At the LAK on r2SCAN geometries level, an O atom (bonded to 1 In, 1 Ga and 1 Zn; to 2 In, 1 Ga and 1 Zn without the defect; 3.21 Å from the defect) at interstitial H (charge +1; as a hydroxyl; nearest metals Zn at 2.6 Å, Zn at 2.6 Å, Zn at 2.7 Å, In at 2.9 Å and Ga at 3.1 Å) in amorphous InGaZnO₄ generated with a cooling rate of 270 K/ps (remark: such values missed their lab check; a learned potential made the glass) shows a quadrupole coupling C_Q of ¹⁷O of 2.75 MHz.